Within r²SCAN, rhombohedral Ir2ZrIn (space group No. 166) is found to have a calculated energy band gap of 0.00 eV.